Simulation summary

Formula & Space group & Theory & Result \\
\hline
C$_{16}$H$_{20}$F$_{12}$O$_{4}$ & P$\bar{1}$, triclinic & r2SCAN+rVV10 & energy of formation -0.77 eV per atom \\
Sc$_{4}$Ga$_{3}$Si & Pmm2, orthorhombic & r²SCAN & log moment slope with log volume 1.40; hydrostatic bulk modulus 88.4 GPa \\
Li$_{2}$BaMnV$_{2}$O$_{8}$ & P$\bar{3}$, trigonal & r2SCAN+U & electrons per atom (filled shells, O 2p) 5.0; band centre from the valence band top (filled shells, O 2p) -3.29 eV \\
HfZr$_{2}$Rh$_{4}$As$_{4}$ & Pm, monoclinic & r²SCAN & energy of formation -0.94 eV per atom \\
CaNiRhO4 & C2/c & r2SCAN+U & shear modulus 46.7 GPa; Young's modulus 125 GPa; Poisson ratio 0.33; density 5.48 g/cm³; hydrostatic bulk modulus 110 GPa; universal anisotropy index 1.3 \\
Ra$_{3}$Mg$_{2}$Sb$_{4}$ & C2/m, monoclinic & r2SCAN+rVV10 & states at the Fermi level per eV per atom of its element (Ra 6d) 0.079; states at the Fermi level per eV per atom of its element (Sb 5s) 0.009; states at the Fermi level per eV per atom of its element (Sb 5p) 0.11 \\
LaCuAlGe$_{2}$ & I$\bar{4}$m2, tetragonal & r²SCAN & electrons per atom (filled shells, La 5d) 2.2; band centre from the Fermi level (filled shells, La 5d) -2.75 eV; electrons per atom (filled shells, La 4f) 0.2; band centre from the Fermi level (filled shells, La 4f) -1.62 eV; electrons per atom (filled shells, Cu 3d) 9.7; band centre from the Fermi level (filled shells, Cu 3d) -3.43 eV \\
AgAl(SeO$_{4}$)$_{2}$ & P$\bar{3}$, trigonal & r²SCAN & electrons per atom (filled shells, O 2p) 4.9; band centre from the valence band top (filled shells, O 2p) -3.02 eV \\
TlLaCdSe3 & Cmcm & r2SCAN+rVV10 & electrons per atom (filled shells, Cd 4d) 10; band centre from the valence band top (filled shells, Cd 4d) -8.19 eV; electrons per atom (filled shells, Se 4p) 4.7; band centre from the valence band top (filled shells, Se 4p) -1.65 eV \\
DyTeI & Pmmn & r2SCAN+rVV10 shifted to the HSE06 gap & refractive index at 589 nm (along a) 2.75; refractive index at 589 nm (along b) 2.98; refractive index at 589 nm (along c) 2.56 \\
La$_{3}$Ce$_{2}$ThP$_{6}$ & C2/m, monoclinic & r2SCAN+rVV10 & magnetisation 0.068 T; spin polarisation at Fermi level 51 % \\
FeNiIrZn & I$\bar{4}$m2, tetragonal & r²SCAN & states at the Fermi level 0.36 per eV per atom \\